Computed values

Ir(111)-(2×2)-O (θ = 1/4, fcc sites), intact adsorbed HI, coverage 0.98 per nm² by r2SCAN on r2SCAN+rVV10 geometries (remark: at best metastable, as a reacted form is lower) -> Φ (with adsorbate) 4.98 eV
zinc-blende AlN with charge-compensating vacancies on 2.08% of the cation sublattice and 2.08% of the N sublattice, stress-free, Al47N47 cell by DFT (PBEsol) (remark: not checked against measurements) -> energy above the wurtzite phase 58.6 meV per formula unit
silicon (100)-(2×1) surface passivated with one OH and one H per dimer, OH groups in a line on one side of the dimer row, reaction O-H* + HfCl4 → O-HfCl3* + HCl (first ligand exchange), 1.18 nm² cell by ωB97M-V//r2SCAN+rVV10 (remark: r2SCAN+rVV10 missed its lab check on barriers) -> activation energy from the adsorbed state 0.89 eV, E_TS − E(separated reactants) -0.55 eV, reverse barrier height with respect to the products in their adsorbed state 0.29 eV, overall barrier height, largest energy difference between any state and a later, higher one, counting desorption 0.89 eV
clean CoSi2(111) with the surface stacking sequence Si/Co/Si, surface Si atom (bonded to 3 Co and 3 Si, and to Ta of the adsorbate; level with the adsorbate-free surface's top heavy atom) beside intact adsorbed TaCl5, coverage 0.91 per nm² by PBEsol ΔSCF on r2SCAN+rVV10 geometries (remark: its lab check passed, but had no case like this; at best metastable, as a reacted form is lower) -> Si 2p3/2 BE (vs. E_F, one-point calibration to experiment) 98.92 eV, Si 2p3/2 binding energy shift relative to the substrate peak -0.66 eV
In2O3 (Ia-3) doped with niobium to 9.5×10²⁰ cm⁻³ (3.12% of the indium sites), periodic array of neutral dopants, site beside 6 O, at the undoped r2SCAN lattice, site symmetry 2, no spin-orbit coupling by r2SCAN meta-GGA (remark: the same calculation in HSE06 missed its lab check; another form is close in energy, and other methods may prefer it) -> height of the Fermi level above the valence band top 3.269 eV, optical band gap widening 1.647 eV
NiAl (space group Pm-3m), Pt on Al's site by r2SCAN meta-GGA -> Bader charge on Pt -1.49 e, μ(Pt) 0.0 μ_B, trace of the relaxation volume tensor 2.8 Å³, minimum Pt-Ni distance 2.60 Å, minimum Pt-Al distance 2.78 Å
Ti(C2H4)Cl3 on Al-terminated Al3Ti(110) by rev-vdW-DF2 (remark: this method missed its lab check) -> E_f (vs. Ti(s), CH4(g), HCl(g), H2(g)) -3.95 eV
free pair of neutral bromine and lanthanum atoms, lowest electronic state found, head-on collision, by centre-of-mass energy by scalar-relativistic CCSD(T) (remark: not checked against measurements) -> r_min(E = 1000 eV) 0.691 Å, r_min(E = 3000 eV) 0.4864 Å
non-crystalline In–Ga–Zn oxide with [In]:[Ga]:[Zn] = 1:3:2, O atom (bonded to 1 In and 3 Zn; 3.96 Å from the defect) at an O vacancy (charge +2; the missing O was bonded to 1 In and 3 Ga; nearest metals Ga at 2.2 Å, In at 2.3 Å, Ga at 2.5 Å, Ga at 2.6 Å and Ga at 3.0 Å) by r2SCAN meta-GGA (remark: not checked against measurements; a learned potential made the glass; without the cell's charged background, about 0.2 eV higher per unit of positive charge; with the core hole its sign may differ) -> initial-state O 1s binding energy relative to the average for oxygen in the defect-free film -0.31 eV, initial-state O 1s core-level binding energy shift relative to the same atom in the defect-free structure -0.14 eV
ZrO2 in the tetragonal P42/nmc structure with Ba replacing 3.12% of the cations, charge-balanced by vacancies on 1.56% of the O sites, clamped to the polar phase's (111) plane at -2% biaxial strain, in its own lowest orientation, one quasi-random Zr31BaO63 cell by r2SCAN meta-GGA (remark: not checked against measurements; the tetragonal cell is distorted, and is tetragonal only on average) -> computed band gap (counting any defect levels) 4.48 eV
Mo(110) (clean surface), reaction Mo(PhEt)2 → Mo(PhEt)* + PhEt* (Mo(PhEt)2 = bis(ethylbenzene)molybdenum) at a full inhibitor layer of butanal (bound by butanal → C4H7O* + ½ H2; 5.9 per nm²), less one molecule per cell,, 1.54 nm² cell by r2SCAN+rVV10 (remark: not checked against measurements; a structure isn't fully relaxed; from a constrained structure, not a true saddle; the inhibitors move aside, over an unknown barrier) -> energy of the transition state with respect to the separated reactants 7.51 eV, activation barrier from the adsorbed state 8.20 eV, change in transition-state energy due to the inhibitor (inhibited − uninhibited, most favorable site on each) 10.77 eV
amorphous In-Ga oxide (In:Ga = 3:1), O atom (bonded to 3 In; 2.87 Å from the defect) at interstitial H (charge +1; as a hydroxyl; nearest metals In at 2.5 Å, In at 2.7 Å, In at 2.7 Å, In at 2.9 Å and In at 3.0 Å) by LAK on r2SCAN geometries (remark: such values missed their lab check; a learned potential made the glass; includes a lasting rearrangement of the glass) -> ¹⁷O NMR quadrupolar coupling parameter C_Q 5.35 MHz
reaction Al(CH3CH(CH2)CH3)(dmap)* → Al(dmap)* + CH3CH(CH2)CH3* on Al-terminated θ-CuAl2(001), dmap: 1-dimethylamino-2-propoxide by harmonic transition-state theory on rev-vdW-DF2 (remark: this method missed its lab check on barriers) -> log10 of the forward rate constant in s⁻¹ at 200 °C 6.1, log10 of the forward rate constant in s⁻¹ at 300 °C 7.3, log10 of the forward rate constant in s⁻¹ at 400 °C 8.1, base-10 logarithm of the per-site reverse rate constant in s⁻¹ at 300 °C and unit coverages 9.3
free-standing (001) slab of monoclinic (P21/c) ZrO2 with 6 cation layers, with 4 H2O taken up on each face per 27 Å² cell by r2SCAN+rVV10 (remark: not checked against measurements) -> ECN of cation layer 1 from each surface, averaged over the two sides 6.6, ECN of cation layer 2 from each surface, averaged over the two sides 6.7, ECN of cation layer 3 from each surface, averaged over the two sides 6.7
wurtzite zinc oxide (space group #186), Al–vacancy defect pair (Al(Zn)–V(Zn)), charge -1, atom: O with 1 Al at 1.73 Å and 2 Zn at 1.93 to 1.94 Å, 1.7 Å from the defect by PBEsol ΔSCF on r2SCAN geometries (remark: such values missed their lab check) -> O 1s core-electron binding energy shift (ΔCEBE) relative to the pristine lattice -0.64 eV
InAl7N8 (space group Cm), As on N's site, an ordered alloy, on the 2a site with 4 Al neighbours at a mean 1.94 Å by r2SCAN with HSE06 band edges (remark: a further charge may be stable) -> lowest stable charge state q 0.00 e
dissociation of adsorbed SiI2CH3 into SiICH3* and I* on Si-terminated TaSi2(10-12) by harmonic transition-state theory on optB88-vdW//rev-vdW-DF2 (remark: the same calculation in rev-vdW-DF2 missed its lab check on barriers; the surface itself rearranges) -> base-10 logarithm of the per-site reverse rate constant in s⁻¹ at 300 °C and unit coverages 8.5
(Ga, Y)-codoped w-AlN with Ga on 16.7% and Y on 16.7% of cation sites, stress-free, one quasi-random Al32Ga8Y8N48 cell by DFT-LDA (remark: not checked against measurements) -> unit-cell parameter a 3.215 Å, unit-cell parameter c 5.071 Å
the gas-phase dissociative electron attachment e⁻ + ZnH(NEt2) → ZnH⁻ + NEt2 by r2SCAN-D4//ωB97X-D3(BJ) (remark: not checked against measurements) -> minimum energy thermochemically required for the reaction at 0 K 2.13 eV
clean C54-TiSi2(001), reaction MoO2Br2 → MoO2* + Br* + Br* (in which further bonds part too), 1.57 nm² cell by optB88-vdW//r2SCAN+rVV10 (remark: not checked against measurements; other bonds change too; the slab has a lower form) -> reaction energy with the products still adsorbed, referenced to the separated reactants -6.08 eV
SiGe (F-43m) with Tl on 3.12% of the Si sites (7.3×10²⁰ cm⁻³), ordered alloy, periodic array of neutral dopants, at the undoped r2SCAN lattice, no spin-orbit coupling by TASK on r2SCAN geometries (remark: not checked against measurements) -> free-hole-to-acceptor ratio p/N_A 1
F⁻ attack on a Si(GeH3)(OH)2-GeH3 cluster representing SiGe with Si–Ge bond rupture in aqueous medium, 3 further explicit waters, etchant at 1 mol/L, associative path by ωB97M-V/C-PCM//B3LYP-D4 (remark: this method missed its lab check) -> Gibbs free energy of the reactant complex relative to the separated reactants at 25 °C 11.1 kJ/mol, ΔG_TS1 relative to the sum of the isolated reactants (Si–F bond making, T = 25 °C) 36.4 kJ/mol, ΔG(INT1, adduct) at 25 °C relative to separated reactants 13.3 kJ/mol, G_rel(TS2) at 25 °C (Si–Ge bond rupture, isolated reactants = 0) 17.2 kJ/mol, free energy of intermediate 2, with the bond cleaved and a new group on the centre, relative to the isolated reactants at 25 °C -5.3 kJ/mol, G(TS3, H transfer) − G(isolated reactants) at 25 °C 3.3 kJ/mol
reorganized amorphous Ta2O5 surface with OH termination after HF adsorption to a coverage of 4.7 nm⁻², removal of one surface atom as H2O(g), 1.27 nm² cell by r2SCAN+rVV10 (remark: not checked against measurements; a rebuilt layer, which a real surface needn't reach; an upper bound; one patch of a glass that a learned potential made) -> energy cost of removal at the easiest site found, with any ligands abstracted from the surface 0.92 eV
W(110) (clean surface), reaction [S]* + HfCl4 → Cl* + [S]HfCl3* at a full inhibitor layer of butanethiol (bound by BuSH → C4H9* + S* + ½ H2; 2.7 per nm²), 1.48 nm² cell by optB88-vdW//r2SCAN+rVV10 (remark: not checked against measurements; an unconfirmed saddle; the top may be a constrained point on the way into the layer) -> energy of the transition state with respect to the separated reactants -0.45 eV, activation barrier from the adsorbed state 0.27 eV
reaction Rh(cod)* + O* → Rh(cyclo[CCH2CH2CHCHCH2CH2CH])* + OH* on Rh(211), cod: 1,5-cyclooctadiene by rev-vdW-DF2 -> transition-state C–H bond length for the bond being broken 1.30 Å, r(H···O) of the newly forming bond in the transition structure 1.33 Å, modulus of the imaginary harmonic frequency of the transition structure on a rigid slab 1283 1/cm, Q_ads^TS (Bader, net) -0.48 e, ZPVE correction to the forward barrier height -0.15 eV
gaseous SnCl(OMe), name: chloro(methoxo)tin by ωB97X-D3(BJ) -> charge on the Sn atom from Hirshfeld population analysis (HPA) 0.52 e, charge on the Cl atom from Hirshfeld population analysis (HPA) -0.26 e, q_Hirshfeld(OMe) -0.26 e
Si2CN4 (silicon carbodiimide nitride) (space group #41), B atom occupying a N lattice site, on the 8b site with 1 C neighbours at a mean 1.21 Å by r2SCAN with HSE06 band edges -> zero-phonon line energy E_ZPL for capture of a hole by the defect with charge 0 2.90 eV, lattice relaxation energy for hole capture by the 0 charge state 2.17 eV, mean phonon energy E_ph for capture of a hole by the 0 charge state 52 meV, S (Huang–Rhys, lower bound) for h⁺ capture at q = 0 41.8, classical hole capture barrier (q = 0) 0.06 eV
NH3-facilitated reaction of water with Si(SiH3)2(OH)-SiH3 (a silicon cluster model) that breaks the Si–Si bond in aqueous solution, 3 further explicit waters, etchant at 1 mol/L, associative path by ωB97M-V/SMD//B3LYP-D4 (remark: this method missed its lab check; the change with temperature is unreliable; rough, as its top isn't a saddle) -> activation free energy at 80 °C (largest rise from the reactants or any earlier minimum) 83.5 kJ/mol, log₁₀(k_TST/s⁻¹) per bond (80 °C, [etchant] = 1 M) 0.5
gaseous RuOCl3, name: trichlorooxoruthenium by ωB97M-V//ωB97X-D3(BJ) -> Ru 4d weight in the excess-electron MO of the relaxed anion 63 %, Cl 3p weight in the excess-electron MO of the relaxed anion 28 %, O 2p weight in the excess-electron MO of the relaxed anion 8 %, r_rms of the extra electron's orbital in the relaxed anion 1.6 Å
gas-phase reaction LuMe3 → LuMe2 + Me by ωB97M(2)//PBE0-D3(BJ) (remark: not checked against measurements) -> bond strength as the dissociation enthalpy at T = 298 K 270.5 kJ/mol
a-SiBCN containing 8 at.% H (Si28B24N54C8H10 cell), one Ar atom by transition-state theory on r2SCAN+rVV10 (remark: not checked against measurements; the glass is a bond-switching model; may hold only below about 10^5 Pa; uncertain by an order of magnitude or more; a real film may be far more permeable) -> log10 P (P in mol m⁻¹ s⁻¹ Pa⁻¹, dilute gas, 25 °C, median of 5 cells) -40.2
β-silicon nitride, C in an interstitial position, net spin 2 μB at charge 0 and 1 μB at charge -1 by HISS (remark: such barriers missed their lab check, and real ones can be far lower) -> classical thermal barrier for hole capture from the 1D configuration-coordinate model, starting charge state -1 0.72 eV, activation barrier for capture of a hole at charge -1, Marcus model 0.34 eV